an O vacancy with added 2 H near the interface of Al2O3 on GaN(0001), 0.8 Å into the amorphous Al2O3 from interface 1, the Ga face, (0001), of GaN against Al2O3; r2SCAN meta-GGA (remark: one site in one model; a lower structure may be missing; not checked against measurements); energy released on binding 2 free H atoms at constant charge +2 5.24 eV; binding energy relative to 2 free H atoms (positive if bound), Fermi level at mid-gap of GaN 5.24 eV
O vacancy with added 2 H near the interface of SiO2 on Si(001) (model 3), z = 0.3 Å into Si, with z = 0 at interface 1; r2SCAN meta-GGA (remark: one site in one model; not checked against measurements); energy released on binding 2 free H atoms at constant charge 0 5.10 eV; energy to remove 2 H atoms to the free-atom limit, Fermi level at the top of the Si valence band 5.10 eV; binding energy relative to 2 free H atoms (positive if bound), Fermi level at mid-gap of Si 5.10 eV; binding energy relative to 2 free H atoms (positive if bound), Fermi level at the CBM of Si 5.10 eV
complex of one oxygen vacancy and 2 hydrogen atoms near the interface of orthorhombic-phase Hf<sub>0.5</sub>Zr<sub>0.5</sub>O<sub>2</sub>(100) on amorphous Al<sub>2</sub>O<sub>3</sub>, a-Al<sub>2</sub>O<sub>3</sub> side of interface 1, d = 0.7 Å; HSE06 hybrid DFT (remark: one site in one model; not checked against measurements); energy released on binding 2 free H atoms at constant charge +1 3.99 eV; energy released on binding 2 free H atoms at constant charge 0 6.06 eV; binding energy (positive if bound) relative to 2 free H atoms (Fermi level at the CBM of orthorhombic Hf0.5Zr0.5O2) 6.06 eV
O-deficient site (V_O) with 2 H added, close to the monoclinic HfO<sub>2</sub>(001)/a-SiO<sub>2</sub> interface, at a depth of 0.7 Å in monoclinic HfO<sub>2</sub> from interface 1; r2SCAN meta-GGA (remark: one site in one model; not checked against measurements); energy released on binding 2 free H atoms at constant charge +2 4.98 eV; energy released on binding 2 free H atoms at constant charge +1 4.06 eV; energy released on binding 2 free H atoms at constant charge 0 6.17 eV; binding energy (positive if bound) relative to 2 free H atoms (Fermi level at mid-gap of monoclinic HfO2) 4.98 eV; binding energy (positive if bound) relative to 2 free H atoms (Fermi level at the CBM of monoclinic HfO2) 6.17 eV
O vacancy with 2 added H atoms near the amorphous ZrO<sub>2</sub>/amorphous SiO<sub>2</sub> interface, a-ZrO<sub>2</sub> side of interface 1, d = 1.2 Å; HISS (remark: one site in one model; the defect moves or rebonds away from this site; a lower structure may be missing; not checked against measurements); energy released on binding 2 free H atoms at constant charge +2 4.00 eV
ordinary Ge–Ge bond with 2 extra H atoms near the GeO<sub>2</sub>/Ge(001) interface, with the GeO<sub>2</sub> nitrided, z = 1.1 Å into Ge, with z = 0 at interface 2; HISS (remark: one site in one model; the passivant doesn't stay bonded at the defect; its depth differs with its charge; not checked against measurements); energy released on binding 2 free H atoms at constant charge +2 5.63 eV; energy to remove 2 H atoms to the free-atom limit, Fermi level at the top of the Ge valence band 4.58 eV
O vacancy with 2 added H atoms near the amorphous Al<sub>2</sub>O<sub>3</sub>/amorphous InGa<sub>3</sub>Zn<sub>2</sub>O<sub>8</sub> interface, a-Al<sub>2</sub>O<sub>3</sub> side of interface 1, d = 0.7 Å; HISS (remark: one site in one model; includes a wider rearrangement of the stack; not checked against measurements); energy released on binding 2 free H atoms at constant charge 0 5.50 eV
an O vacancy with added 2 H near the interface of amorphous La2O3 on amorphous SiO2, 0.5 Å into the amorphous La2O3 from interface 1; HISS (remark: one site in one model; not checked against measurements); energy released on binding 2 free H atoms at constant charge +1 5.35 eV
O vacancy with added 2 H near the interface of SiO2 on the polar faces of 4H-SiC (model 3), depth 0.8 Å in a-SiO<sub>2</sub> from interface 1, on Si-face 4H-SiC (0001); r2SCAN meta-GGA (remark: one site in one model; not checked against measurements); energy released on binding 2 free H atoms at constant charge +2 7.23 eV; energy released on binding 2 free H atoms at constant charge +1 6.46 eV; energy released on binding 2 free H atoms at constant charge 0 5.15 eV; binding energy (positive if bound) relative to 2 free H atoms (Fermi level at the VBM of 4H-SiC) 6.00 eV; binding energy (positive if bound) relative to 2 free H atoms (Fermi level at mid-gap of 4H-SiC) 5.15 eV; binding energy (positive if bound) relative to 2 free H atoms (Fermi level at the CBM of 4H-SiC) 5.15 eV